DFT results

Q: What does DFT-r2SCAN give for Ga at the Al(111)/TiN(111) coincidence interface with Ti-terminated TiN (one solute atom per 0.90 nm², matched at 13:12 surface cells, rotated by 16.1°, TiN strained by -1.7% and -1.7%) (remark: not checked against measurements; an idealized interface, with no sites tried inside the TiN; the fracture surfaces are metastable; the conductor would break within itself first)?
A: The surface segregation energy, substitutional solute in bulk Al to the TiN fracture surface, negative if bound is -0.70 eV.